Computed values

[B3LYP-D4/C-PCM with 12 explicit outer waters] [Sc(SO4)(H2O)5]+ in aqueous media, pentagonal bipyramidal, singlet, ligand bound by 2 sulfuryl O; ligand, in any protonation state: sulfate: mean bond length from Sc to the ligand's sulfuryl O = 2.205 Å, d_avg(Sc–OH₂) = 2.179 Å, number of hydrogen bonds donated to outer-sphere water molecules = 8, number of hydrogen bonds donated to the solute by outer-shell water molecules = 4